Simulation summary

[revPBE+D3] ordered Zn0.25Hg0.75Se (space group P-43m): formation energy referenced to the F-43m phases of ZnSe and HgSe = 3.543 meV per atom